Computed values

r2SCAN+rVV10 run on Mg(OH)Br [P-3m1] finished: formation energy = -1.7 eV per atom
r2SCAN run on RbNaCaI3Br [Pnma] finished: magnetic moment = 0.0 μB per atom
r2SCAN run on lithium copper vanadium oxide (Li2CuVO4) [Pmn21] finished: strongest infrared line = 752 cm⁻¹, strength of the strongest infrared line = 1439 km/mol per formula unit, strength per volume of all the infrared lines = 56.53 km/mol per Å³, share of the strongest infrared line in the strength of all = 30 %, highest vibration at Γ, without the longitudinal shift = 797 cm⁻¹
r2SCAN run on Cd2AsP [P212121] finished: volume = 23 Å³ per atom
Meep, on r2SCAN run on Fe5Ir3 [Cmmm] finished: contrast of the mask's dense lines = 93.6 %, mask's difference in best focus between two pitches = 11.5 nm
r2SCAN run on BaPb3O [P4/nmm] finished: magnetic moment = 0.0 μB per atom
an independent-particle absorption spectrum (r2SCAN+rVV10, shifted to HSE06's gap) run on ordered NaCuSe0.5S0.5 [P-6m2] finished: theoretical height of the onset of absorption above the band gap = 0.01 eV, birefringence at 589 nm = 0.586, refractive index at 589 nm = 2.66
r2SCAN+rVV10, harmonic run on magnesium telluride [Fm-3m], element: Te finished: root-mean-square displacement of Te along one axis at 298 K by r2SCAN with dispersion forces = 0.101 Å